Q: What does rev-vdW-DF2 give for Ru(acac)2(CO) adsorbed on Ru(10-15) (acac: acetylacetonate)?
A: The d_Ru–C of the adsorbed species is 2.04 Å.